zinc-blende AlAs [F-43m], interstitial S, in the lowest form on its migration path by r²SCAN (remark: not checked against measurements) → relaxation volume (charge 0) 21.0 Å³
MoP [P-6m2], B_i defect, energetically preferred site, B with 3 P and 6 Mo neighbors by r²SCAN (remark: rough, from a coarse k-mesh) → relaxation volume 4.0 Å³
wurtzite GaN, Mn_Ga–P_N complex, global-minimum configuration found for each charge state by HSE06 (remark: not checked against measurements) → relaxation volume (charge +2, Fermi level at the valence band top) 12.7 Å³, relaxation volume (charge +2, Fermi level at the conduction band bottom) 24.9 Å³, slope of the formation energy with tensile biaxial strain in the (001) plane (charge +2, Fermi level at the valence band top) -307 meV/%, slope of the formation energy with tensile strain under uniaxial stress along [100] (charge +2, Fermi level at the valence band top) -104 meV/%
cubic Sc2O3, N_O–V_Sc complex, global-minimum configuration found for each charge state by r²SCAN (remark: not checked against measurements) → relaxation volume (charge +4, Fermi level at the valence band top) 11.3 Å³, relaxation volume (charge +4, Fermi level at the conduction band bottom) 16.5 Å³, slope of the formation energy with tensile biaxial strain in the (001) plane (charge +4, Fermi level at the valence band top, minimum over orientations) -180 meV/%, slope of the formation energy with tensile biaxial strain in the (001) plane (charge +4, Fermi level at the valence band top, maximum over orientations) -105 meV/%, slope of the formation energy with tensile strain under uniaxial stress along [110] (charge +4, Fermi level at the valence band top, minimum over orientations) -129 meV/%, slope of the formation energy with tensile strain under uniaxial stress along [110] (charge +4, Fermi level at the valence band top, maximum over orientations) -7 meV/%
α-Al2O3, C_O–Mg_Al complex, global-minimum configuration found for each charge state by r²SCAN (remark: not checked against measurements) → relaxation volume (charge +1, Fermi level at the valence band top) 8.6 Å³, relaxation volume (charge +1, Fermi level at the conduction band bottom) 16.5 Å³, slope of the formation energy with tensile biaxial strain in the (001) plane (charge +1, Fermi level at the valence band top) -222 meV/%, slope of the formation energy with tensile strain under uniaxial stress along [100] (charge +1, Fermi level at the valence band top, minimum over orientations) -178 meV/%, slope of the formation energy with tensile strain under uniaxial stress along [100] (charge +1, Fermi level at the valence band top, maximum over orientations) -27 meV/%
4H-SiC, B_C–Cl_C complex, global-minimum configuration found for each charge state by HSE06 (remark: not checked against measurements) → relaxation volume (charge +2, Fermi level at the valence band top) 14.9 Å³, relaxation volume (charge +2, Fermi level at the conduction band bottom) 15.7 Å³, slope of the formation energy with tensile biaxial strain in the (001) plane (charge +2, Fermi level at the valence band top) -476 meV/%, slope of the formation energy with tensile strain under uniaxial stress along [100] (charge +2, Fermi level at the valence band top, minimum over orientations) -189 meV/%, slope of the formation energy with tensile strain under uniaxial stress along [100] (charge +2, Fermi level at the valence band top, maximum over orientations) -186 meV/%
alpha-quartz SiO2, S_O–Sn_Si complex, global-minimum configuration found for each charge state by HSE06 (remark: not checked against measurements) → relaxation volume (charge 0) 40.4 Å³, slope of the formation energy with tensile biaxial strain in the (001) plane (charge 0) -152 meV/%, slope of the formation energy with tensile strain under uniaxial stress along [100] (charge 0, minimum over orientations) -108 meV/%, slope of the formation energy with tensile strain under uniaxial stress along [100] (charge 0, maximum over orientations) -30 meV/%
wurtzite AlN [P6_3mc], Ge_Al–Mg_Al complex, global-minimum configuration found for each charge state by HSEsol (remark: the pair may not be bound; not checked against measurements) → relaxation volume (charge -2, Fermi level at the valence band top) 13.8 Å³, relaxation volume (charge -2, Fermi level at the conduction band bottom) 0.2 Å³, slope of the formation energy with tensile biaxial strain in the (001) plane (charge -2, Fermi level at the valence band top) -375 meV/%, slope of the formation energy with tensile strain under uniaxial stress along [100] (charge -2, Fermi level at the valence band top, minimum over orientations) -137 meV/%, slope of the formation energy with tensile strain under uniaxial stress along [100] (charge -2, Fermi level at the valence band top, maximum over orientations) -127 meV/%
RhSi [Pnma], Cl_i defect, most stable configuration, Cl on the site of a displaced Si atom, 4 Rh and 3 Si neighboring Cl, host Si left off lattice positions by r²SCAN (remark: rough, from a coarse k-mesh) → relaxation volume 20.9 Å³
hexagonal La2O3 [P-3m1], Si on La's site next to Y on La's site, in its lowest form at each charge by HSE06 (remark: not checked against measurements) → relaxation volume (charge +1, Fermi level at the valence band top) -6.3 Å³, relaxation volume (charge +1, Fermi level at the conduction band bottom) -5.5 Å³, slope of the formation energy with tensile biaxial strain in the (001) plane (charge +1, Fermi level at the valence band top) 362 meV/%, slope of the formation energy with tensile strain under uniaxial stress along [100] (charge +1, Fermi level at the valence band top) 61 meV/%
Si-I, Se_Si–Zn_Si complex, global-minimum configuration found for each charge state by DD-r²SCAN → relaxation volume (charge 0) 5.8 Å³, slope of the formation energy with tensile biaxial strain in the (001) plane (charge 0) -45 meV/%, slope of the formation energy with tensile strain under uniaxial stress along [110] (charge 0, minimum over orientations) -24 meV/%, slope of the formation energy with tensile strain under uniaxial stress along [110] (charge 0, maximum over orientations) -18 meV/%
CaF2 [Fm-3m], interstitial K, in the lowest form on its migration path by r²SCAN (remark: not checked against measurements) → relaxation volume (charge +1, Fermi level at the valence band top) 20.6 Å³, relaxation volume (charge +1, Fermi level at the conduction band bottom) 31.4 Å³
ZB InP, Mg_In–H_i complex, global-minimum configuration found for each charge state by HSE06 → relaxation volume (charge 0) 8.8 Å³, slope of the formation energy with tensile biaxial strain in the (001) plane (charge 0) -35 meV/%, slope of the formation energy with tensile strain under uniaxial stress along [110] (charge 0, minimum over orientations) -20 meV/%, slope of the formation energy with tensile strain under uniaxial stress along [110] (charge 0, maximum over orientations) -15 meV/%
diamond-cubic Ge, O_i defect, at the energy minimum of the migration path by HSE06 (remark: the same calculation in r2SCAN missed its lab check) → relaxation volume (charge 0) 14.0 Å³
zinc-blende ZnS [F-43m], interstitial Pt, in the lowest form on its migration path by r²SCAN (remark: not checked against measurements) → relaxation volume (charge 0) 23.0 Å³
monoclinic ZrO2 [P2_1/c], Cl_O–Nb_Zr complex, global-minimum configuration found for each charge state by DD-r²SCAN (remark: not checked against measurements) → relaxation volume (charge -1, Fermi level at the valence band top) 5.4 Å³, relaxation volume (charge -1, Fermi level at the conduction band bottom) 5.1 Å³
W [Im-3m], Ga_W–V_W complex, at the energy minimum of the migration path by RPBE (remark: the same calculation in PBEsol missed its lab check) → relaxation volume -6.2 Å³
ordered Hf0.5Zr0.5O2 [Pc], Al_Zr–La_Zr complex, ordered alloy, ground-state structure in each charge state by r²SCAN (remark: not checked against measurements) → relaxation volume (charge -2, Fermi level at the valence band top) 9.0 Å³, relaxation volume (charge -2, Fermi level at the conduction band bottom) 4.8 Å³, slope of the formation energy with tensile biaxial strain in the (001) plane (charge -2, Fermi level at the valence band top) -132 meV/%, slope of the formation energy with tensile strain under uniaxial stress along [100] (charge -2, Fermi level at the valence band top) 6 meV/%
CoSi2 [Fm-3m], added Ni atom, Co-site kick-out, with the displaced Co kept in the cell by r²SCAN → relaxation volume (192-site supercell) 3.7 Å³, distance from the defect atom to the nearest Si atom 2.34 Å, Bader charge of the Ni defect atom -1.04 e
HfO2 [Pca2_1], Al_Hf–Y_Hf complex, global-minimum configuration found for each charge state by r²SCAN (remark: not checked against measurements) → relaxation volume (charge 0) 6.9 Å³, slope of the formation energy with tensile biaxial strain in the (001) plane (charge 0) -85 meV/%, slope of the formation energy with tensile strain under uniaxial stress along [100] (charge 0) 9 meV/%
alpha-Ti [P63/mmc], Pd on Ti's site next to a vacancy of Ti, in the lowest form on its migration path by r²SCAN (remark: a rival form or path lies close; the same calculation in PBEsol missed its lab check) → relaxation volume -9.5 Å³
zinc-blende GaP [F-43m], Cd_Ga–Te_P complex, global-minimum configuration found for each charge state by r²SCAN (remark: not checked against measurements) → relaxation volume (charge 0) 23.7 Å³, slope of the formation energy with tensile biaxial strain in the (001) plane (charge 0) -149 meV/%, slope of the formation energy with tensile strain under uniaxial stress along [110] (charge 0, minimum over orientations) -81 meV/%, slope of the formation energy with tensile strain under uniaxial stress along [110] (charge 0, maximum over orientations) -65 meV/%
PtAl2 [Fm-3m], I trapped at a vacancy of Pt, nearest neighbors of I: 8 Al by r²SCAN (remark: rough, from a coarse k-mesh) → relaxation volume 23.6 Å³
ScAl [Pm-3m], diffusion of interstitial He, highest saddle point along the three-dimensional migration path, He adjacent to 1 Sc and 1 Al by r²SCAN (remark: rough, from a coarse k-mesh) → relaxation volume 13.1 Å³